DFT results

[HSE06 on r²SCAN+rVV10 geometries] Mg/Sn co-doped rocksalt AlN with 8.33% Mg and 8.33% Sn on the cation sites, σ = 0, single SQS configuration, Al40Mg4Sn4N48 (remark: not checked against measurements): VBO vs. wurtzite phase, anion-site alignment = 0.42 eV, conduction band minimum relative to that of the wurtzite phase, anion-aligned = 1.39 eV
[TASK] interstitial O near the interface of SiO2 on Si0.75Ge0.25(001) strained to Si, 1.8 Å into the Si0.75Ge0.25 from interface 1, bonded to 2 Si at charge 0, bonded to 2 Si at charge -2 (remark: one site in one model; one charge is only metastable; its rebonding leaves an atom further out short of a bond; the defect moves or rebonds away from this site; its depth differs with its charge; the same calculation in HSE06 missed its lab check): defect transition level (0/-1) above EV of Si0.75Ge0.25 = 3.56 eV